Simulation summary

Calculations on the O atom (of those within 4 Å) whose 1s level changes most at an O vacancy (charge +2) in amorphous oxide of In and Zn in the atomic ratio 1:5 with r2SCAN with a full core hole (remark: such values missed their lab check; a learned potential made the glass; some sites aren't minima in HSE06; some sites include a lasting rearrangement of the glass) yield a scatter (1σ) of the shift of the centroid of the O K-edge absorption (over 25 sites) of 0.26 eV, a shift of the centroid of the O K-edge absorption (relative to the same atom without the defect, mean over the 3 sites where it's bonded to 2 In and 2 Zn) of -0.22 eV, a shift of the centroid of the O K-edge absorption (relative to the same atom without the defect, mean over the 11 sites where it's bonded to 1 In and 3 Zn) of -0.06 eV and a shift of the centroid of the O K-edge absorption (relative to the same atom without the defect, mean over the 9 sites where it's bonded to 4 Zn) of -0.08 eV.
With r2SCAN with half a core hole, we obtain for the O atom (of those within 4 Å) whose 1s level changes most at an O vacancy (charge 0) in amorphous In-Ga-Zn oxide (In:Ga:Zn = 2:1:1) (remark: such values missed their lab check; a learned potential made the glass; some sites may ionize in a larger cell; some sites include a lasting rearrangement of the glass) a scatter (1σ) of the shift of the centroid of the O K-edge absorption (over 33 sites) of 0.22 eV, a shift of the centroid of the O K-edge absorption (relative to the same atom without the defect, mean over the 4 sites where it's bonded to 2 In and 1 Ga) of 0.08 eV, a shift of the centroid of the O K-edge absorption (relative to the same atom without the defect, mean over the 6 sites where it's bonded to 2 In, 1 Ga and 1 Zn) of -0.21 eV, a shift of the centroid of the O K-edge absorption (relative to the same atom without the defect, mean over the 3 sites where it's bonded to 3 In) of -0.07 eV and a shift of the centroid of the O K-edge absorption (relative to the same atom without the defect, mean over the 3 sites where it's bonded to 3 In and 1 Zn) of -0.33 eV.